Computed values

1. ScCuSe2 (R-3m): SevenNet-0 (machine-learned potential) C44 0.63 GPa, Poisson's ratio (Hill) 0.420
2. Bi6O8S (R-3): HSE06 hybrid DFT computed band gap 2.90 eV
3. AlB3N3P (P-6m2): rev-vdW-DF2 mean atomic volume 13.9 Å³/atom
4. TiSiC2 (P63mc), +0.75% uniaxial strain along [11-20]: DFT-LDA (remark: doubtful) orientationally averaged effective hole mass (harmonic average) 1.520 m_e
5. InBi (P4/nmm), +0.8% biaxial strain in the (110) plane: mBEEF (remark: doubtful: the k-mesh, or the interpolation on it, may be too coarse) density of states N(E) averaged over approximately E_F ± 0.2 eV 0.233 states/eV per atom, mean carrier speed at the Fermi energy 6.285 10⁵ m/s
6. Sc2GaAlN4 (Cm): DFT (PBEsol) bulk elastic modulus 216 GPa
7. double perovskite Ba2YSbO6 (Fm-3m), +2.25% shear strain between [110] and [001]: HSE06 hybrid DFT conduction-band effective mass 0.39 m_e
8. Ti5WCo4 (P4/mmm): EAM (force field) C44 90.45 GPa, Poisson's ratio (Hill) 0.352, longitudinal wave velocity of the polycrystalline aggregate 5.268 km s⁻¹, aggregate shear-wave velocity V_S 2.520 km s⁻¹, elastic Debye temperature θ_D 343.8 K
9. Xe (P63/mmc): rVV10 conduction-band effective mass 0.35 m_e
10. HgZn7S6Se2 (P3m1): r²SCAN-L conduction-band effective mass 0.18 m_e
11. Mg2CdZnS4 (P3m1), ordered, space group P3m1, 10% unlike pairs: r2SCAN meta-GGA formation energy from the elements -1.26 eV atom⁻¹
12. Ta2MoPd9 (P4/mmm), (001)-plane biaxial strain: +2.4%: MVS net spin moment 0.35 μB/atom
13. Si8C2SnGe5 (Fmm2), +0.75% shear strain between [100] and [010]: r2SCAN meta-GGA computed band gap 0.00 eV
14. CsVI6 (F-43m): DFT-LDA net spin moment 0.07 μB/atom
15. RbVBr3 (P63/mmc), uniaxially strained by +1.5% along [1-100], zero transverse strain: MACE-MPA-0 (machine-learned potential) strain energy 0.596 meV per atom, uniaxial stress (tension positive) 0.375 GPa
16. NiPd3Au3Al (C222): r2SCAN meta-GGA mean atomic volume 15.2 Å³/atom
17. Ti6PdPt (Pm-3): EAM (force field) mean atomic volume 17.4 Å³/atom
18. Hf5N4 (I4/m), -2.4% biaxial strain in the (110) plane: r2SCAN meta-GGA mean atomic volume 12.4 Å³/atom
19. Mg4CuPdGe2 (P-6m2), under uniaxial strain of +1% in the [1-100] direction: r2SCAN meta-GGA density of states N(E) averaged over approximately E_F ± 0.2 eV 0.323 states/eV per atom, strain energy 0.280 meV per atom, uniaxial stress (tension positive) 0.619 GPa
20. Cs2InCl5 (P4/mmm): PET-OMat-S (machine-learned potential) mean atomic volume 38.2 Å³/atom
21. SnTiSSe3 (Pm): r²SCAN+rVV10 mean bond length between the Sn site and its 6 nearest neighbours 2.677 angstrom
22. ZnGa3AsTe4 (P1): r2SCAN meta-GGA conduction-band effective mass 0.13 m_e
23. SrZnBiSb (I4/mmm): PET-OMat-S (machine-learned potential) formation energy from the elements -0.51 eV atom⁻¹
24. MgIn2 (I4/mmm): DFT (PBEsol) length of lattice vector a 3.294 angstrom, unit cell dimension c 13.02 angstrom, ρ_calc 5.972 g/cm3, ⟨d_NN⟩ 3.148 angstrom, shortest In nearest-neighbour distance 3.148 angstrom, longest In bond length in the first coordination shell 3.294 angstrom
25. C6H4F4Br2Bi2 (P-1): rVV10 conduction-band effective mass 1.33 m_e
26. ZrPt6Ag (P4/mmm): PET-OMat-S (machine-learned potential) C44 98.69 GPa, Poisson's ratio (Hill) 0.341, longitudinal wave velocity of the polycrystalline aggregate 4.131 km s⁻¹, aggregate shear-wave velocity V_S 2.029 km s⁻¹, elastic Debye temperature θ_D 267.7 K
27. Ta5Cu (P4/mmm): r2SCAN meta-GGA density of states N(E) averaged over approximately E_F ± 0.2 eV 1.022 states/eV per atom
28. BaSrGa4O8 (P1): DFT (PBEsol) computed band gap 3.04 eV
29. InSnCrCl6 (P3): HSE06 hybrid DFT conduction-band effective mass 1.52 m_e
30. Rb2MgHgF6 (Fm-3m): r2SCAN meta-GGA Poisson's ratio (Hill) 0.327, longitudinal wave velocity of the polycrystalline aggregate 4.422 km s⁻¹, aggregate shear-wave velocity V_S 2.240 km s⁻¹, elastic Debye temperature θ_D 298.5 K
31. Ga4NPAs2 (C2): DFT (PBEsol) formation energy from the elements -0.22 eV atom⁻¹
32. Ta2NbMo3 (I4/mmm), ordered, space group I4/mmm, 67% unlike pairs: PET-OMat-S (machine-learned potential) mean atomic volume 16.9 Å³/atom